{"formula": "Zr₂TiNb₃", "sg": "P-6m2", "xc": "optB88-vdW", "remark": "doubtful: it includes the strain energy of another functional's geometry", "E_form [eV/atom]": 0.19}
{"formula": "Si₈C₅Ge₃", "sg": "P-4", "case": "As replacing C (As(C)) (site 4 of 4), 1 in 10", "xc": "MACE-MPA-0 (machine-learned potential)", "substitutional energy [eV]": -0.13}
{"formula": "In₂AlPAs₂(010) surface", "sg": "Imm2", "case": "18.7 Å film", "xc": "r2SCAN", "EA [eV]": 3.89}
{"formula": "CsO (cesium peroxide)", "sg": "Immm", "case": "(010) surface plane, 12.7 Å film", "xc": "PBEsol", "surface formation energy [J/m2]": 0.18}
{"formula": "4H-silicon carbide", "case": "P replacing C (P(C)) (site 2 of 2), 1 in 16", "xc": "PBEsol", "calculated widest DOS gap near the Fermi level E_F [eV]": 0.944, "calculated energy of the lowest unoccupied state relative to the highest occupied state [eV]": 0.000, "experimental value": "undoped SiC (4H, P63mc): band gap 3.23 eV (indirect)"}
{"formula": "ordered Sn₀.₅Si₀.₅O₂", "sg": "P2₁", "case": "Ge replacing Sn (Ge(Sn)), 1 in 6", "xc": "PBE", "calculated widest DOS gap near the Fermi level E_F [eV]": 3.263, "calculated energy of the lowest unoccupied state relative to the highest occupied state [eV]": 3.263}
{"formula": "Sn₂Sb₂SeTe₄(010) surface", "sg": "Cm", "case": "12.2 Å film", "xc": "PBE", "remark": "doubtful: it includes the strain energy of another functional's geometry", "surface formation energy [J/m2]": 0.12}
{"formula": "InGa₃AlBP₆", "sg": "P1", "xc": "r2SCAN", "total (electronic + ionic) dielectric constant": 11.5}
{"formula": "PdCoOSe", "sg": "R3m", "xc": "MACE-MPA-0 (machine-learned potential)", "remark": "doubtful: it relaxed to a cell whose proportions differ from the given one's by over 8%", "lowest q = 0 optical phonon frequency ν_opt (minus sign if imaginary) [cm^-1]": 73.40}
{"formula": "LuScTi2O7", "sg": "C2", "case": "V substituting for Ti, 25% V", "xc": "PBE+U", "total spin moment per cell [μ_B]": 1, "largest single-site spin moment (m_max) [μ_B]": 0.909}
{"formula": "PtTe2", "sg": "P-3m1", "case": "(10-10) surface, 10.5 Å film", "xc": "PBE", "density of states within about 0.2 eV of the Fermi energy [states/eV per atom]": 0.451}
{"formula": "HfSnS₄(110) surface", "sg": "Imma", "case": "7.8 Å film", "xc": "PBE", "calculated band-gap energy [eV]": 0.85}
{"formula": "monoclinic InGaO₃(100) surface", "case": "6.4 Å film", "xc": "PBE", "EA [eV]": 4.72}
{"formula": "BaTl₂(10-10) surface", "sg": "P6₃/mmc", "case": "4.5 Å film", "xc": "PBEsol", "surface formation energy [J/m2]": 0.71}
{"formula": "Ba₂SrTi₃O₉", "sg": "Pm", "case": "neutral Ti antisite on the Ba site (Ti(Ba)) (site 2 of 2), 30-atom cell", "xc": "optB88-vdW", "remark": "doubtful: the moment doesn't fit the electron count, so bands are partly filled on this k-mesh", "total spin moment per cell [μ_B]": 1.746, "largest single-site spin moment (m_max) [μ_B]": 0.950}
{"formula": "Ni2InBi", "sg": "Pmn21", "case": "(100) surface, 6.1 Å film", "xc": "vdW-DF-cx", "remark": "doubtful: it includes the strain energy of another functional's geometry", "surface formation energy [J/m2]": 1.33}
{"formula": "SrCaSi", "sg": "Pnma", "case": "neutral Si-site vacancy (V(Si)), 24-atom cell, from the pure elements", "xc": "PBEsol", "formation enthalpy [eV]": 2.52}
{"formula": "PtNiSi2", "sg": "Pmc21", "xc": "LDA", "density of states within about 0.2 eV of the Fermi energy [states/eV per atom]": 0.239}
{"formula": "ordered ScIn₀.₅Al₀.₅O₃", "sg": "R3", "xc": "LDA", "calculated widest DOS gap near the Fermi level E_F [eV]": 3.799, "calculated energy of the lowest unoccupied state relative to the highest occupied state [eV]": 3.799}
{"formula": "Al7P4As3", "sg": "R3m", "xc": "r2SCAN+D3(BJ)", "remark": "doubtful: it includes the strain energy of another functional's geometry", "E_form [eV/atom]": -0.66}
{"formula": "MnCoB₄(110) surface", "sg": "Pmm2", "case": "9.4 Å film", "xc": "PBE", "remark": "doubtful", "workfunction [eV]": 5.16}
{"formula": "HfScW₂Mo₂", "sg": "Imm2", "xc": "optB88-vdW", "calculated band-gap energy [eV]": 0.00}
{"formula": "GaBPAs", "sg": "P3m1", "case": "neutral As-on-B antisite, 36-atom cell, from the pure elements", "xc": "PBEsol", "formation enthalpy [eV]": 0.69}
{"formula": "PtNiGe₂(010) surface", "sg": "P2₁/m", "case": "3.6 Å film", "xc": "SevenNet-0 (machine-learned potential)", "surface formation energy [J/m2]": 0.87}
{"formula": "TiGeSi", "sg": "C2/c", "case": "(001) surface, 8.6 Å film", "xc": "r2SCAN", "density of states within about 0.2 eV of the Fermi energy [states/eV per atom]": 0.605}
{"formula": "PbZnSeTe", "sg": "R3m", "case": "sheet, 2 layers", "xc": "LDA", "remark": "doubtful", "EA [eV]": 4.69}
{"formula": "HfAl3", "sg": "C2/m", "case": "neutral Al-on-Hf antisite, 32-atom cell, Hf-rich", "xc": "PET-OMAD-S (machine-learned potential)", "formation enthalpy [eV]": 2.59}
{"formula": "ZnAgZr₄", "sg": "Cmmm", "xc": "PET-OMAD-S (machine-learned potential)", "isotropic aggregate V_S [km s⁻¹]": 1.867, "θ_D from the mean sound velocity [K]": 230.5}
{"formula": "wurtzite magnesium telluride(10-10) surface", "case": "4.0 Å film", "xc": "PBE+D3(BJ)", "VBM depth below vacuum [eV]": 5.63}
{"formula": "BaSi2", "sg": "P6/mmm", "xc": "PBE", "density of states within about 0.2 eV of the Fermi energy [states/eV per atom]": 0.549}
{"formula": "BaCuB₂O₅", "sg": "C2", "xc": "optB88-vdW", "largest single-site spin moment (m_max) [μ_B]": 0.554}
{"formula": "hexagonal lithium phosphide(10-10) surface", "sg": "P6₃/mmc", "case": "3.6 Å film", "xc": "PBEsol", "VBM depth below vacuum [eV]": 3.07}